Task: estimate the LDA result for a (0 0 1)-oriented Sc2InN3 surface (Cmcm, no. 63) (9.1 Å film).
Answer: ionisation energy 4.54 eV

Q: What does N12-SX give for a (0 1 0)-oriented LiLa2O3H surface (Immm, no. 71) (9.3 Å film)?
A: The ionisation energy is 4.12 eV.

Q: What does HSE give for neutral C in an interstitial position in Ba2MgPd4Sb3 (P-4m2, no. 115) (30-atom cell, from the pure elements) (remark: doubtful: it includes the strain energy of another functional's geometry)?
A: The E_f is 3.11 eV.

Q: What does HISS give for VMoMnFeAl (R3m, no. 160)?
A: The D(E) averaged from about 0.2 eV below to about 0.2 eV above E_F is 0.425 states/eV per atom.

Q: What does B1WC give for YLuBiSbO8 (C2)?
A: The calculated bandgap is 2.70 eV.

Q: What does HSE give for K2InTiCl6 (R-3, no. 148)?
A: The magnetization M is 0.10 μB/atom.

Q: What does PET-MAD-S 1.6 (machine-learned potential) give for Ta2WTiC4 (I-4m2) (remark: without LO-TO splitting)?
A: The maximum zone-center phonon frequency (no LO-TO splitting) is 625 cm-1.

Task: estimate the r²SCAN result for TiMnRuSn (F-43m, no. 216) (remark: doubtful: the cell isn't fully relaxed).
Answer: D(E) averaged from about 0.4 eV below to about 0.4 eV above E_F 0.913 states/eV per atom, spin polarisation near the Fermi level -26.81 % and highest spin moment of any atom 3.317 μB

Q: What does GGA-PBEsol give for Al3GaSbAs3 (R3m, no. 160)?
A: The m_h* (harmonic average over directions) is 0.158 m₀, the Hill shear modulus is 36.78 GPa, the VRH-averaged elastic modulus E is 93.06 GPa, the highest zone-center phonon frequency of the computed cell is 368.2 cm-1, the mixing enthalpy with respect to P-43m Al3GaSb4 and P-43m Al3GaAs4 is 26.61 meV/atom and the ν_VRH is 0.265.

Task: estimate the N12 result for ordered Hg0.25Zn0.75Se (P3m1, no. 156) (remark: doubtful: the gap is so narrow that the bands may be inverted).
Answer: m_h* (harmonic average over directions) 0.151 m₀

Task: estimate the PBEsol+DMFT result for Cr5Al (P4/mmm, no. 123).
Answer: largest paramagnetic-state d-shell local moment at long times 1.114 μB, maximum short-time (τ = 0) d-shell moment 2.362 μB and mass enhancement m*/m 1.971

Q: What does HSE give for Ga3Al5P2As6 (R3m, no. 160)?
A: The calculated largest E_g near the Fermi energy is 1.834 eV and the calculated HOMO-LUMO gap is 1.834 eV.

Q: What does GGA-PBEsol give for a (110)-oriented slab of InP (about 10 Å thick, with N for the outermost P)?
A: The ionisation energy is 4.79 eV.

Task: estimate the HSE result for a (0 0 1)-oriented YBiO4 surface (P2/c, no. 13) (5.4 Å film).
Answer: calculated bandgap 3.18 eV

Task: estimate the r²SCAN result for AgSb3 (R-3m, no. 166).
Answer: D(E) averaged from about 0.4 eV below to about 0.4 eV above E_F 0.466 states/eV per atom

Task: estimate the r²SCAN+rVV10 result for a (0 0 1)-oriented TiV3 surface (Cmcm, no. 63) (8.4 Å film).
Answer: work function φ 4.66 eV